Calculated properties

* Ru(0001) (clean surface), surface Ru atom (bonded to 9 Ru, and to Ta of the adsorbate; 0.1 Å below the adsorbate-free surface's top heavy atom) beside intact adsorbed TaCl5, coverage 0.99 per nm²: r²SCAN on r²SCAN+rVV10 geometries Bader charge of Ru (ground state) -0.16 e, Bader charge of Ru (with the core hole, counting its charge) -0.43 e